Crystal; Space group; System; Method; Remark; Total magnetic moment per atom [Bohr magnetons per atom]
tetragonal Ni3V4P8; P-4m2, no. 115; -; DFT (PBE); -; 0.0
orthorhombic ordered Ba0.5Sr0.5RuO3; Imm2, no. 44; -; revPBE; -; 0.4
orthorhombic Co3GeSi2; Cmmm, no. 65; +2% biaxial strain in the (010) plane, other dimensions held; DFT (PBEsol); -; 0.3
rhombohedral NiIr2FeTi4; R-3m, no. 166; -; RPBE; -; 0.0
hexagonal ordered W0.5Mo0.5Co3; P-6m2, no. 187; +0.5% biaxial strain in the (0001) plane; RPBE; -; 0.2
orthorhombic ordered Cs0.5K0.5Fe2As2; Cmmm, no. 65; -0.75% uniaxial strain along [100]; DFT (PBE); -; 0.3
orthorhombic Co7Pt2Fe2Mn; Pmm2, no. 25; -; DFT (r2SCAN); -; 1.9
CrF3; R-3c; +1.2% biaxial strain in the (0001) plane; DFT (PBE); -; 0.8
hexagonal cupric oxide; P6_3mc, no. 186; -; hybrid DFT (HSE06); doubtful; 0.5
tetragonal PdPtFe2; I4/mmm, no. 139; -; DFT (PBE); -; 1.7
rhombohedral CoCdC2O6; R-3, no. 148; -; DFT (r2SCAN); -; 0.3
cubic Eu3Sb5O12; I-43m, no. 217; -; r²SCAN+D4; -; 0.9
β-Fe2PO5; I41/amd; -; SCAN; -; 0.0
Cr2PtSe2Te4; P3m1; -; rev-vdW-DF2; -; 0.6
tetragonal Mn2Na6O5; P4_2/mnm, no. 136; -; PBE+U; -; 0.0
rhombohedral Ti2MgNiO6; R3, no. 146; -; PW91; -; 0.2